Computed values

Compound  Space group  Case  Theory  Remark  Result
gaseous PH2(OiPr)  -  name: isopropoxyphosphine  binary-encounter-Bethe (BEB) theory on G0W0 levels//ωB97X-D3(BJ)  not checked against measurements  electron energy at the ionization cross section maximum 74 eV
6-atom Re cluster on α-SiO2(101) (cristobalite) with a surface F density of 4.9 nm⁻²  -  lowest-energy structure found, unreacted with the surface  HSE06+D3(BJ)//r2SCAN+rVV10  the same calculation in r2SCAN+rVV10 missed its lab check; rests on an intact structure that is metastable against reacting with the surface  Eb/n relative to isolated adatoms (positive = attractive) 3.29 eV; mean adsorption energy per atom relative to free atoms (positive = exothermic) 3.63 eV; fragmentation energy, N → 4 + 2 atoms, both fragments adsorbed 8.37 eV
reaction TaCpN* + H* → TaN* + CpH* on N-terminated ε-TaN(10-11)  -  -  harmonic transition-state theory on r2SCAN+rVV10//rev-vdW-DF2  the same calculation in rev-vdW-DF2 missed its lab check on barriers; the saddle is only one stage's, and another may be higher; DFT didn't follow the whole path  log10(kf/s⁻¹) at 200 °C, per site at unit coverages -20.5; log10(kf/s⁻¹) at 300 °C, per site at unit coverages -14.7; log10(kf/s⁻¹) at 400 °C, per site at unit coverages -10.6; log10 of the reverse rate coefficient in s⁻¹ per surface site at 300 °C, for unit coverages of the reacting species -1.5
bare (111)-oriented Al  -  band of the symmetric C-H stretch of CH3 bonded to N (2 modes per cell) at the reacting site after the step SiMe3* → SiMe2* + Me* (earlier: SiMe3(NMe2) dissociates at its bond to NMe2), 1.1 nm² per periodic cell  PBEsol  the product may have lower forms  mean bond length ⟨r⟩ of the stretching bonds 1.108 Å
(110) face of InP with no preadsorbed species  -  etch step HF(g) → F (on 1 In) + H (on 1 P) (HF splitting its H-F bond, starting over In and P), A_cell = 1.47 nm²  r2SCAN+rVV10  not checked against measurements  activation energy from the adsorbed state 0.25 eV; transition-state energy relative to the separated reactants -0.43 eV; ΔE‡_rev 0.34 eV
cubic Cu  Fm-3m  cleavage along a (111) plane doped with In at Cu sites, 18.09 In atoms/nm² (1 per primitive in-plane cell), charge-neutral supercell, cleaved between atomic layers 2.06 Å apart  r2SCAN+rVV10 on r2SCAN geometries  the same calculation in r2SCAN missed its lab check  relaxed ΔW_sep per In atom (bulk-to-surface E_seg, negative if embrittling) -0.70 eV; relative change in relaxed work of separation with respect to the pure crystal -54.2 %
GaN  -  Mn replacing Ga adjacent to the N self-interstitial, charge -1, spin 2, about Cs symmetry, nucleus: Ga with 4 N at 1.85 to 1.94 Å, 3.36 Å from the atom with the most spin, mean of 2 alike  HSE06  the isotropic part lacks core polarization  smallest-magnitude principal value of the ⁶⁹Ga hyperfine tensor 12.5 MHz; ⁶⁹Ga principal hyperfine coupling constant (second largest in magnitude) 13.4 MHz; largest-magnitude principal value of the ⁶⁹Ga hyperfine tensor 16.0 MHz
rebonded SB step model of otherwise clean Si(001)-(2 × 1)  -  reaction SiH2CH3* → SiH2* + CH3* (decomposition of an adsorbed fragment; the group's CH3 moves to a surface Si atom that is two bonds from its site, and its Si atom bonds to a surface Si atom that is bonded to its site) at two neighbouring rebonded atoms at a step's foot (Si-SiH2CH3 and Si-H), in-plane supercell area 4.73 nm²  r2SCAN+rVV10  a bare dimer is flat rather than buckled in some state; its electronic state is in doubt; the steps were kept buckled, though a level form with spins is lower in some methods  ZPE contribution to the activation energy -0.04 eV; zero-point energy correction to the reaction energy 0.01 eV
baddeleyite-type HfO2  -  C replacing O adjacent to Si replacing Hf, O site type: 4 × Hf at mean 2.20 Å, spin polarization 0 μB at q = 0 and 1 μB at q = -1  HISS  it has rearranged away from the named sites; one charge is never the lowest (negative U); a lower electronic state was found; one vibration describes it poorly; other motions may carry the capture; the host also self-traps holes; from an extrapolated curve; such barriers missed their lab check, and real ones can be far lower  Eb (Marcus), hole capture, q = -1 0.14 eV
gas-phase oxidative-addition pathway from RhCl(CO)2 + HF to RhHClF(CO)2  -  -  PBE0-D3(BJ)//ωB97X-D3(BJ)  the same calculation in ωB97M-V missed its lab check on transition metals' reaction enthalpies  heat of reaction ΔH at 298 K 33.9 kJ/mol
clean InN(0001)-(2×2) with In adatoms  -  reaction PH3(g) → PH2* + H* (dissociative adsorption; PH2 goes to the In rest atom and H to the In adatom) at an adatom and the nearest rest atom (bare In and bare In), in-plane supercell area 1.30 nm²  r2SCAN+rVV10  this method missed its lab check on barriers; its electronic state is in doubt  transition-state energy relative to the separated reactants -0.28 eV; backward reaction barrier 1.06 eV
F-43m AlSb containing 5.4×10²⁰ cm⁻³ of Se_Sb defects (3.12% of Sb sites)  -  neutral dopants in a periodic supercell, undoped r2SCAN+rVV10 lattice parameters  r²SCAN  not checked against measurements  mean stress-free linear lattice strain -0.177 %; linear lattice dilation per unit dopant density -3.32 Å^3; calculated change in Eg due only to the lattice strain from the dopants -0.007 eV
TiC  Fm-3m  In migration by the interstitial mechanism  RPBE on r2SCAN geometries  not checked against measurements  migration barrier in all three dimensions 4.51 eV; formation energy of the highest transition state for In migration, referenced to bulk In 13.28 eV; energy of the true interstitial relative to the lowest-energy configuration, in which it occupies a host site 3.45 eV; diffusion barrier between interstitial sites, excluding paths that rest on a host atom's site 1.14 eV
cubic Al2Pt  Fm-3m  Cd replacing Pt  PBEsol on r2SCAN geometries  not checked against measurements  solution energy of Cd relative to bulk Cd and bulk Pt 3.06 eV
perovskite-phase BaTiO3 with Ce occupying 1 of the Ti sites in 8 formula units  -  space group R3m, zero stress  r2SCAN+rVV10  not checked against measurements  mean Ba–X distance (X = bonded atom) 2.871 Å; shortest nearest-neighbour bond length at Ba sites 2.752 Å; Ba-site ECoN 11.7; maximum deviation of barium from its ideal crystallographic position 0.19 Å; mean Ti–X distance (X = bonded atom) 1.917 Å; shortest nearest-neighbour bond length at Ti sites 1.837 Å
fluorine-terminated m-HfO2(-111) with a F surface density of 18.3 nm⁻²  -  reaction Hf* + 4 F* + PEt3(g) → Hf vacancy + HfF4(PEt3)(g) at a top Hf atom (originally bonded to 6 F; already out on the surface, 6.3 Å from its lattice site), 1.31 nm² supercell with the surface rebuilt  r2SCAN+rVV10  not checked against measurements; the surface has many rebuilt forms, and lower ones may exist; the surface is metastable, as it has a lower form  total reaction energy per atom removed 1.53 eV
trigonal Ta2N  P-31m  Cr hopping between interstitial positions  r²SCAN  -  net Bader charge of the Cr atom in the transition state -0.10 e; magnetic moment of Cr at the transition state 0 μ_B; transition-state relaxation volume 13.8 Å^3; minimum Cr-Ta distance at the transition state 2.09 Å; minimum Cr-N distance at the transition state 2.24 Å
protolytic elimination of CH3OH from SiI2(OCH3)2 + HI to form SiI3OCH3 in the gas phase  -  -  CCSD(T)//ωB97X-D3(BJ)  -  heat of reaction ΔH at 298 K 45.1 kJ/mol
gas-phase dissociative electron attachment e⁻ + LaCl2(OtBu) → LaCl2⁻ + OtBu  -  -  r2SCAN-D4//ωB97X-D3(BJ)  not checked against measurements  Eth (thermochemical, 0 K) 3.67 eV
reaction Ru(cymene)(chd)* → Ru(cyclo[CH2CHCHCHCHCH])(cymene)* + H* on Ru(0001) precovered with 7.5 O per nm²  -  1.59 nm² cell, chd: 1,3-cyclohexadiene, cymene: p-cymene  optB88-vdW//rev-vdW-DF2  the same calculation in rev-vdW-DF2 missed its lab check on clean surfaces' barriers; it binds differently on the clean surface  transition-state energy relative to that on the clean surface, both referenced to the gas phase 0.16 eV
trigonal Nb2N  P-31m  Mn replacing Nb  RPBE on r2SCAN geometries  not checked against measurements  solution energy of Mn relative to bulk Mn and bulk Nb 1.45 eV
van der Waals bilayer of WSSe in AbA BcB registry with the S sides of its two S-W-Se layers facing each other  -  under a normal load of 8 GPa, stacking sequence read from the bottom, uppercase = anion  rev-vdW-DF2 with spin-orbit coupling  not checked against measurements  valence band edge Ev at the zone centre relative to the vacuum above the top surface -4.376 eV; contribution of layer 1 from the bottom to the valence band maximum 45 %; contribution of layer 2 from the bottom to the valence band maximum 55 %; CBM energy at 0.55 of the distance from Γ to K, referenced to the top-surface vacuum level -3.846 eV; contribution of layer 1 from the bottom to the conduction band minimum 75 %; contribution of layer 2 from the bottom to the conduction band minimum 25 %
layered hexagonal (held flat) AlN with Zn on 16.7% of the cation sites and Hf on 16.7% of the cation sites  -  clamped to the wurtzite phase's (0001) plane at +3% biaxial strain, one quasi-random Al32Zn8Hf8N48 cell  LDA  not checked against measurements  a-axis lattice constant 3.288 Å; c-axis lattice parameter 4.398 Å
Ni(Me-amd)2 adsorbed on Al-terminated Ni2Al3(10-11)  -  Me-amd: N,N'-dimethylacetamidinate  optB88-vdW//rev-vdW-DF2  the same calculation in rev-vdW-DF2 missed its lab check on binding energies; some starts fell apart, so it may be short-lived  Gibbs free energy change on adsorption (harmonic) at 200 °C and 10 Pa -3.80 eV; Gibbs free energy change on adsorption (harmonic) at 300 °C and 10 Pa -3.44 eV; Gibbs free energy change on adsorption (harmonic) at 400 °C and 10 Pa -3.08 eV